| crystal | space group | system | functional | remark | substitution energy E_sub [eV] |
|---|---|---|---|---|---|
| YZnIn6 | P4/mmm | Al substituting for In (site 1 of 2), 1 in 24 | r2SCAN | - | 0.37 |
| Bi1 I1 O4 | Pca2₁ | Se-on-O substitution (Se_{O}) (site 2 of 4), 1-in-16 replacement | LDA | doubtful: it includes the strain energy of another functional's geometry | 3.40 |
| Ca2 Pt9 Y1 | C2/m | Hf-on-Ca substitution (Hf_{Ca}), 1-in-6 replacement | HSE06 | - | 0.37 |
| Hf3Ta4NbC8 | P2/m | Zr substituting for Ta (site 1 of 3), 1 in 8 | HSE06 | doubtful: it includes the strain energy of another functional's geometry | -0.39 |
| Co1 Fe1 Pt2 | Cmmm | Ni-on-Fe substitution (Ni_{Fe}), 1-in-8 replacement | PBEsol | - | 0.16 |
| In1 Mg2 Nb1 Rh4 | P4/mmm | Ga-on-In substitution (Ga_{In}), 1-in-4 replacement | r2SCAN+SOC | doubtful: it includes the strain energy of another functional's geometry | -0.33 |
| molybdenum mononitride | P3m1 | W-on-Mo substitution (W_{Mo}), 1-in-18 replacement | MACE-MPA-0 (machine-learned potential) | - | 0.26 |
| Ir2CoGa4 | R-3m | Ru substituting for Ir, 1 in 8 | PET-OMat-S (machine-learned potential) | - | 0.63 |
| SnSe5 | C2/m | Si substituting for Sn, 1 in 6 | LDA | doubtful: it includes the strain energy of another functional's geometry | -0.01 |
| As1 Be1 Na1 | P6₃/mmc | Pb-on-Na substitution (Pb_{Na}), 1-in-8 replacement | HSE06 | doubtful | 2.11 |
| Mg1 Pt1 Sc1 | P31m | In-on-Mg substitution (In_{Mg}), 1-in-9 replacement | vdW-DF3-opt1 | doubtful: it includes the strain energy of another functional's geometry | -0.09 |
| beta-HfMo2O8 | C2/c | Ta substituting for Hf, 1 in 4 | PBEsol | - | 2.48 |